With PET-OMat-S (machine-learned potential), we obtain for a VSb2(101) slab [I4/mcm, #140] (6.3 Å film) a surface formation energy of 0.71 J m-2.